transition-state theory on rev-vdW-DF2//r2SCAN+rVV10 gives the reaction N-H* + Ru(tmm)(CO)3 → N-Ru(CO)3(tmm·H)* (Ru(tmm)(CO)3 = tricarbonyl(trimethylenemethane)ruthenium) on α-cristobalite SiO2(101) slab terminated with NH2 at 4.9 groups/nm² (in-plane cell area 1.63 nm², pressure of the gas 10 Pa) (remark: this method missed its lab check on sticking probabilities; a lower path may exist; the slab has a lower form; the surface is metastable, as it has a lower form; with estimated vibrations) an E_a(from adsorbed state, 250 °C) in the Arrhenius rate law of 1.08 eV, a log k (base 10, k in s⁻¹) for the surface reaction from the adsorbed state at 250 °C of 1.9, a log10 of the reverse rate constant in s⁻¹ at 250 °C of 5.6 and a lg(r_f / s⁻¹) per site, reverse reaction excluded, T = 250 °C of -7.4. transition-state theory on HSE06-D3(BJ)//r2SCAN+rVV10 predicts that the reaction Ru(tmm)(CO)3 → Ru(tmm)(CO)2* + CO (Ru(tmm)(CO)3 = tricarbonyl(trimethylenemethane)ruthenium) at a full inhibitor layer of aniline (bound by aniline → C6H6N* + H*; 2.7 per nm²) on bare amorphous Al2O3 (1.11 nm² cell, gas at 10 Pa) (remark: not checked against measurements; an unconfirmed saddle; one patch of a glass that a learned potential made; with estimated vibrations) has a log k (base 10, k in s⁻¹) for the surface reaction from the adsorbed state at 250 °C of -12.4. optB88-vdW//r2SCAN+rVV10 gives (cyclopentadienyl)indium adsorbed on a full inhibitor layer of (dimethylamino)trimethylsilane (bound by SiMe3(NMe2) + H* → SiC3H9* + C2H7N; 2.5 per nm²) on amorphous HfO2 with 6.7 OH per nm² (1.19 nm² cell) (remark: not checked against measurements; one patch of a glass that a learned potential made) an energy change on adsorption of the intact molecule (negative if bound) of -0.81 eV. rev-vdW-DF2//r2SCAN+rVV10 predicts that tricarbonyl(cycloheptatriene)molybdenum adsorbed on a full inhibitor layer of pyridine (bound by pyridine → C5H4N* + ½ H2; 4.7 per nm²) on bare W(110) (1.48 nm² cell) (remark: not checked against measurements) has an energy change on adsorption of the intact molecule (negative if bound) of -0.54 eV.